{"compound": "Ge4Te3I2", "space_group": "P-3m1", "method": "HSE06 hybrid DFT", "calculated band gap [eV]": 0.87}
{"compound": "KSrGeF7", "space_group": "C2", "method": "HSE06 hybrid DFT", "calculated band gap [eV]": 7.57}
{"compound": "LiBaCl3", "space_group": "Cmcm", "method": "HSE06 hybrid DFT", "calculated band gap [eV]": 6.00}
{"compound": "titanium technetium silicide TiTcSi4", "space_group": "Cmmm, No. 65", "method": "r2SCAN meta-GGA", "net magnetic moment μ [μ_B/atom]": 0.00}
{"compound": "RbAuH2", "space_group": "I4/mcm", "method": "r2SCAN meta-GGA", "V/N [A^3/atom]": 19.5}
{"compound": "Th3Be2Si3F", "space_group": "P-62m", "method": "r2SCAN meta-GGA", "net magnetic moment μ [μ_B/atom]": 0.00}
{"compound": "platinum gallium arsenide Pt5GaAs", "space_group": "P4/mmm, No. 123", "method": "r2SCAN meta-GGA", "ΔE_f [eV per atom]": -0.39}
{"compound": "Sr-Zn compound SrZn2", "space_group": "Imma, No. 74", "method": "anisotropic Eliashberg theory in PBEsol", "T_c (aniso. Eliashberg) [K]": 0.5}
{"compound": "actinium nickel germanide AcNi4Ge", "space_group": "P-6m2, No. 187", "method": "phonons alone in r²SCAN, at 300 K", "mean free path of conduction electrons at 300 K with the r2SCAN meta-GGA [nm]": 7.4}
{"compound": "Ge5 Se1 Te4", "space_group": "R3m, No. 160", "system": "temperature: 300, doping: 20", "method": "a relaxation time of 10 fs in r²SCAN with spin-orbit coupling", "n-type PF_max (300 K, τ = 10 fs) [μW/(cm K²)]": 11.4, "(S²σ)_max for hole doping (CRTA, τ = 10 fs, T = 300 K) [μW/(cm K²)]": 6.6}
{"compound": "rhombohedral LaAlO3", "system": "temperature: 300", "method": "Boltzmann equation in PET-MAD, on a structure that the potential relaxed and DFT didn't", "relative coherence contribution to the lattice thermal conductivity at 300 K (BTE, machine-learned potential) [%]": 7, "relative contribution of four-phonon processes to the scattering of heat-carrying modes at 300 K, from the Boltzmann transport equation with a machine-learned potential [%]": 7, "MFP below which phonons contribute 50% of κ_lat at 300 K (ML potential, BTE) [nm]": 5.0}
{"compound": "potassium gold iodide KAuI2", "space_group": "I-42m, No. 121", "method": "r²SCAN+rVV10", "net magnetic moment μ [μ_B/atom]": 0.00}